Simulation summary

reconstructed m-HfO2(001) (initially bare) with 0.9 per nm² of O→2 Br substitutions, recoil ejection of HfBr from the surface, kick along the outward normal to the group HfBr as a whole with ligands that it shared with its neighbours, which has 4 Hf-O and 1 Hf-Br bonds to the surface and whose Hf lies 1.93 Å below the highest atom, 1.06 nm² cell at 0 K; r2SCAN+rVV10 on r2SCAN geometries (remark: not checked against measurements); frozen-atom removal energy (to take neutral HfBr far away with every atom frozen): 19.25 eV